{"compound": "MgHfRuPt", "space_group": "No. 216", "method": "DFT-PBEsol", "elastic constant C44 [GPa]": 93.63, "resistivity times mean free path, ρλ (mean over directions) [10⁻¹⁶ Ω m²]": 46.11, "Poisson's ratio (Hill average)": 0.298, "longitudinal speed of sound in a polycrystal [km/s]": 4.745, "transverse speed of sound in a polycrystal [km/s]": 2.547, "elastic Debye temperature [K]": 336.4}